{"compound": "PbGe4SeTe4", "space_group": "I4/mmm, no. 139", "method": "HSE06", "electron effective mass m* [m0]": 0.08}